Simulation summary

InGaO3 (R32, no. 155)
functional: DFT-PBEsol
energy of formation: -1.77 eV per atom

ZnGeN2 (R3m, no. 160)
functional: SevenNet-l3i5+D3(BJ) (machine-learned potential)
energy of formation: -0.14 eV per atom